We ran PET-MAD-S 1.6 (machine-learned potential) on the (001) facet of β-SnLi (I4_1/amd) (slab thickness = 4.3 Å) and found that its γ_surf is 0.42 J/m2.
We ran rVV10 on a free-standing 2D crystal of WSeTe (Pmmn) (layer count 1) and found that its energy of cleavage is 0.45 J/m2.
We ran DFT (PBEsol) on USi3 (Pm-3m) and found that its DOS within ~0.2 eV of EF is 0.770 states/eV per atom and its average electron speed at the Fermi level is 4.402 10⁵ m/s.
We ran optB86b-vdW on the (11-20) surface of MgCu2Se2 (R-3m) (11.7 Å film) (remark: doubtful: it includes the strain energy of another functional's geometry) and found that its γ_surf is 0.64 J/m2.
We ran hybrid DFT (HSE06) on the (100) facet of SnFr2I4 (I4/mmm) (slab thickness = 6.1 Å) and found that its VBM depth below vacuum is 5.09 eV.
We ran DFT (r2SCAN) on the (110) facet of Cu3NiSc4 (P4/mmm) (slab thickness = 4.5 Å) and found that its workfunction is 3.38 eV.
We ran DFT (PBEsol) on the V_Cu[0] defect in Cu3Au-type Cu3Pt (32-site supercell, μ_Cu at the Cu-rich limit) and found that its E_f is 1.51 eV.
We ran PBEsol+SOC on a free-standing 2D crystal of CoTeMoO6 (P2_12_12) (layer count 1) (remark: not the ground state) and found that its magnetization M is 0.33 Bohr magnetons per atom.
We ran DFT (LDA) on SiS2 (Pna21) (remark: doubtful: it includes the strain energy of another functional's geometry) and found that its heat of formation is -0.70 eV atom⁻¹. As measured, SiS2 (Ibam) has a formation enthalpy of -250.6 kJ/mol, or -0.8658 eV/atom (298 K).
When Zn3SSeTe (Pm) is calculated with DFT (r2SCAN), the theoretical largest gap near EF is 1.470 eV and the theoretical occupied-unoccupied gap is 1.470 eV.
When the Mg_Bi defect (next to 6 Te) in sulphotsumoite (Bi3Te2S) (1/18 substitution) is calculated with r2SCAN+rVV10 (remark: doubtful), the energy of substitution is -1.34 eV.
We ran hybrid DFT (HSE06) on the V_Al[0] defect (site 2 of 3) in Al8CoZr2 (P4/mmm) (supercell size: 33 atoms, reference: pure elements) (remark: doubtful: it includes the strain energy of another functional's geometry) and found that its E_f is 1.56 eV.